| compound | space group | system | method | remark | result |
|---|---|---|---|---|---|
| N_Zr substitutional defect in freestanding single-layer β-ZrNCl | - | - | r2SCAN+rVV10 | such values missed their lab check | (+/2+) double donor level above the valence band -0.74 eV; (+/2+) double donor level below the conduction band 2.93 eV; ε(+2/+1) vs. vacuum -7.69 eV; (2−/−) double acceptor level above the valence band 2.48 eV; (2−/−) double acceptor level below the conduction band -0.29 eV; ε(-1/-2) vs. vacuum -4.47 eV |
| amorphous phase of InGaZnO₄ (270 K/ps quench) | - | O atom (neighbours Ga at 1.89 Å (which has 4 O), In at 2.06 Å (5 O), In at 2.07 Å (5 O); 2.47 Å from the defect) at interstitial H (charge -1; as H on metal; nearest metals Ga at 1.8 Å, Zn at 1.8 Å, Zn at 2.0 Å, Ga at 2.7 Å and In at 3.5 Å) | HSE06 ΔSCF on r2SCAN geometries | not checked against measurements; a learned potential made the glass; usually not the lowest form at this charge; without the cell's charged background, about 0.2 eV higher per unit of positive charge | O 1s binding energy relative to the average for oxygen in the defect-free film -0.12 eV |
| zinc blende ZnTe | - | substitutional P on the Zn site (P_Zn) | r2SCAN+rVV10 with HSE06 band edges | spin-orbit coupling matters here, and is left out | (0/+) donor level above the valence band 1.10 eV; (0/+) donor level below the conduction band 1.22 eV; (3−/2−) triple acceptor level above the valence band 2.02 eV; (3−/2−) triple acceptor level below the conduction band 0.30 eV |
| gaseous YCl2I⁺ | - | doublet, cation of: dichloroiodoyttrium | ωB97X-D3(BJ) | - | shortest central atom–ligand distance d(Y–Cl) 2.353 Å; longest Y(center)–Cl(ligand) distance 2.424 Å; interatomic distance d(Y-I) 2.876 Å; ∠Cl–Y–Cl 117 deg; minimum bond angle θ(Cl–Y–I) 70 deg; θ_max(Cl–Y–I) 113 deg |
| AlPt | P2₁3 | freestanding 0.98-nm-thick (100)-oriented thin film, 8 atomic layers, both faces Al/Pt-terminated and cut 0.92 Å above the next Al/Pt layer, 300 K, current along the less conductive in-plane <100> axis | r2SCAN | not checked against measurements | ballistic-limit G/W 5.07 G₀/nm; ballistic conductance per unit area 0.402 ×10¹⁵ S/m²; Sharvin conductance per unit area relative to the bulk value 1.99; (σ/τ)/(σ/τ)_bulk at equal constant τ 1.74 |
| Mo(110)-mediated fragmentation of Zn(C₂H₅)* into Zn* and C₂H₅* | - | - | RPBE//rev-vdW-DF2 | - | forward activation barrier from the adsorbed reactant 0.66 eV |
| aqueous [As(C6H4O2)(OH)] | - | trigonal pyramidal, singlet, ligand bound by 2 phenolic O; ligand, in any protonation state: catecholate | ωB97M-V/SMD//B3LYP-D4 with no outer waters | - | HOMO eigenvalue -8.299 eV; ε_LUMO (orbital may be diffuse) 1.122 eV; continuum solvation energy -65.5 kJ/mol; net dipole moment 4.29 D |
| conversion of H₂O* and O* into 2 OH* on CoAl(110) terminated by both aluminum and cobalt | - | - | harmonic transition-state theory on optB88-vdW//rev-vdW-DF2 | the same calculation in rev-vdW-DF2 missed its lab check on barriers; a lower minimum lies just before the saddle | common logarithm of the rate constant of the forward reaction in s⁻¹ per site, at 200 °C and unit coverages 13.0; common logarithm of the rate constant of the forward reaction in s⁻¹ per site, at 300 °C and unit coverages 13.1; common logarithm of the rate constant of the forward reaction in s⁻¹ per site, at 400 °C and unit coverages 12.9 |
| junction of (110)-oriented bcc tungsten with (0001)-oriented C40-phase NbSi₂ | - | listed from the bottom up, matched at 11:4 surface cells, strained by up to 2.1%, each crystal's close-packed rows turned from the last one's by 11° | PBEsol + Landauer transport | the same calculation in r2SCAN missed its lab check on sharp joins of pure metals; an idealized interface | RA 2.68 fΩ m²; mean reflection coefficient for electrons arriving from the bottom W layer 75.2 %; R̄ (incident from the upper NbSi₂) 40.3 %; specific Landauer conductance (per unit area) 0.2156 ×10¹⁵ S/m² |
| O in-diffusion at Ir(211) (stepped surface) | - | the most weakly bound atom of an adsorbed layer of 9.6 O atoms/nm² (7 per cell), with the others left on the surface, from its most stable site on the surface to that up to 2.15 Å deep | RPBE + harmonic transition-state theory on rescaled rev-vdW-DF2 geometries and vibrations | not checked against measurements; rough, as the saddle is mainly a motion of other atoms; the saddle leads to a state with another adatom moved | decimal logarithm of the rate constant k in reciprocal seconds at 200 °C -7.9; decimal logarithm of the rate constant k in reciprocal seconds at 300 °C -4.3; decimal logarithm of the rate constant k in reciprocal seconds at 400 °C -1.8 |
| ordinary Ga–O bond in the vicinity of the interface of amorphous HfO₂ on amorphous InGaZnO₄ | - | 1.4 Å into the amorphous InGaZnO4 from interface 1, total charge 0, reaction: among the atoms of Ga-O + HF, a step that breaks Ga-O, In-O, In-O, In-O, In-F, In-O, In-O, Zn-O, Zn-O, O-Hf, O-Hf and Hf-O and forms Ga-F, Ga-O, Ga-O, Ga-O, In-O, In-O, In-O, In-O, Zn-O, O-Hf, Hf-O, Hf-O and Hf-H | r2SCAN+rVV10 | one path at one site in one model; may include a change elsewhere in the stack; not checked against measurements | relative energy of the initial state (zero: separated neutral site and HF gas molecule) -1.35 eV; ΔE_FS vs. neutral site + HF(g) -0.21 eV |
| H-atom loss on electron ionization of gaseous SiHI₂ (products: SiI₂⁺ + H + 2 e⁻) | - | - | PBE0-D3(BJ)//ωB97X-D3(BJ) | not checked against measurements | minimum energy thermochemically required for the reaction at 0 K 10.73 eV |
| gaseous GaH2(NH2) | - | - | PBE0-D3(BJ) | - | central-atom-to-ligand Ga-H distance 1.545 Å; central-atom-to-ligand Ga-N distance 1.804 Å; intrinsic atomic orbital charge on the central Ga 0.64 e; QTAIM charge on the central Ga 1.32 e |
| chromium–iridium neutral-atom pair in isolation | - | lowest electronic state found, relative to the separate atoms | scalar-relativistic ωB97M-V | not checked against measurements; lacks spin-orbit coupling, which matters here | interaction energy at a separation of 1 Å 136.0 eV; interaction energy at a separation of 1.1 Å 80.58 eV; interaction energy at a separation of 1.2 Å 46.88 eV; interaction energy at a separation of 1.3 Å 26.47 eV; interaction energy at a separation of 1.4 Å 14.34 eV; interaction energy at a separation of 1.5 Å 7.243 eV |
| SiO₂/Si₃N₄ | - | N vacancy (charge 0; spin moment 1 μB; 5.8 Å into the amorphous Si3N4 from the interface; nearest its centre are Si at 1.7 Å, Si at 1.8 Å and N at 2.5 Å) in a stack | PBEsol on HSE06 geometries | atoms' shifts narrowly missed their lab check; one small model of the interface; atoms move off their sites | defect-induced initial-state Si 2p CLS of a single atom at 1.7 Å from the centre of the defect 0.03 eV; defect-induced initial-state Si 2p CLS of a single atom at 1.8 Å from the centre of the defect -0.03 eV; defect-induced initial-state N 1s CLS of a single atom at 2.5 Å from the centre of the defect 0.21 eV; defect-induced initial-state N 1s CLS of a single atom at 2.6 Å from the centre of the defect 0.17 eV; defect-induced ΔE_B(N 1s) (initial state, one atom 2.7 Å from the defect center, lower of 2 distinct values there) 0.32 eV; defect-induced initial-state N 1s binding-energy shift for one atom 2.7 Å from the defect center (higher-valued of 2 site types at that distance) 0.44 eV |
| F interstitial in amorphous Ga-Zn-O (Ga:Zn = 5:1) | - | at a site where it rests at charge -1 as a fluoride ion, with F bonded to Ga at 1.95 Å, Ga at 2.09 Å, Fermi level at the conduction band minimum, against ½F2 | HSE06 | a learned potential made the glass; not checked against measurements; one site in one model | defect formation energy E^f[X^q] for q = -1 -3.38 eV |
| gas-phase dissociation HfCl(OMe)2⁻ → HfCl(OMe)⁻ + OCH3 | - | - | ωB97M-V//ωB97X-D3(BJ) | not checked against measurements | D(0 K) 4.85 eV |
| CH₃C(O)CHC(CH₂)O adsorbed on the Ru(0001) surface precovered with 15.7 × 10^14 Si atoms/cm² | - | 1.59 nm² cell | RPBE//rev-vdW-DF2 | the same calculation in rev-vdW-DF2 missed its lab check on clean surfaces; the search may have missed a lower arrangement of the layer; the clean surface's cell may differ in width | ΔE_ads relative to the clean surface (positive = weaker adsorption) -0.62 eV |
| the gas-phase reaction Zr(NMe2)4(NH2Me) → Zr(NMe2)4 + MeNH2 | - | - | ωB97M(2)//PBE0-D3(BJ) | not checked against measurements | BDE_298 54.6 kJ/mol |
| the gas-phase dissociative ionization e⁻ + ZrMe(OMe) → ZrMe⁺ + OCH3 + 2 e⁻ | - | - | B2GP-PLYP-D3(BJ)//ωB97X-D3(BJ) | not checked against measurements; a ground state's spin is unsure | minimum energy thermochemically required for the reaction at 0 K 11.18 eV |
| clean (110) surface of GaAs | - | neutral Si atom on Ga's site, 1.35 nm² cell | RPBE//r2SCAN+rVV10 | r2SCAN+rVV10 missed its lab check; may include the trapping of the dopant's carrier | segregation energy from the 6th layer to the outermost layer, negative when segregation is favoured -0.63 eV; segregation energy from the sixth atomic layer to the second atomic layer, negative if favourable -0.39 eV; segregation energy from the 6th to the 3rd atomic layer, negative if favorable -0.35 eV; segregation energy from the sixth to the fourth atomic layer, negative if favourable -0.18 eV |
| the reaction C2H5* → CH3CH* + H* on Si-terminated C54-TiSi2(111) | - | - | optB88-vdW//rev-vdW-DF2 | the same calculation in rev-vdW-DF2 missed its lab check | forward activation barrier from the adsorbed reactant 0.91 eV |
| gas-phase reaction Si(allyl)Cl3 → SiCl3 + allyl | - | - | a collision-limit estimate on PBE0-D3(BJ) | not checked against measurements | log₁₀ of the upper-bound high-pressure-limit rate coefficient in s⁻¹ at 200 °C -14.7; log₁₀ of the upper-bound high-pressure-limit rate coefficient in s⁻¹ at 300 °C -8.8; log₁₀ of the upper-bound high-pressure-limit rate coefficient in s⁻¹ at 400 °C -4.7 |
| rhombohedral TiBaO₃ | - | interstitial B (Bᵢ), in the growth that favours it most, with chemical potentials relative to the elements of -0.6 eV for B | r2SCAN with HSE06 band edges | a lower state may be missing; not checked against measurements | ΔE_f(q = +3) with the Fermi energy at the VBM -6.99 eV; defect formation energy at mid-gap -1.06 eV |